First-principles data

Task: estimate the r²SCAN result for Zn$_6$PdTi (space group P4/mmm).
Answer: imaginary part of the dielectric constant due to interband transitions at 3 eV 14 and imaginary part of the dielectric constant due to interband transitions at 5 eV 10

Task: estimate the r²SCAN result for Sn$_2$MgLa (space group P4/mmm).
Answer: imaginary part of the dielectric constant due to interband transitions at 3 eV 10 and imaginary part of the dielectric constant due to interband transitions at 5 eV 7.0

Task: estimate the r²SCAN result for Ti$_8$CO$_4$ (space group P$\bar{4}$m2).
Answer: imaginary part of the dielectric constant due to interband transitions at 0.5 eV 88, imaginary part of the dielectric constant due to interband transitions at 0.75 eV 59, imaginary part of the dielectric constant due to interband transitions at 1 eV 46, imaginary part of the dielectric constant due to interband transitions at 1.25 eV 34, imaginary part of the dielectric constant due to interband transitions at 1.5 eV 28 and imaginary part of the dielectric constant due to interband transitions at 2 eV 21

Task: estimate the r²SCAN result for PtAg2Au6 (space group C2/m).
Answer: imaginary part of the dielectric constant due to interband transitions at 0.5 eV 57, imaginary part of the dielectric constant due to interband transitions at 0.75 eV 28, imaginary part of the dielectric constant due to interband transitions at 1 eV 12, imaginary part of the dielectric constant due to interband transitions at 1.25 eV 9.5, imaginary part of the dielectric constant due to interband transitions at 1.5 eV 9.9 and imaginary part of the dielectric constant due to interband transitions at 2 eV 10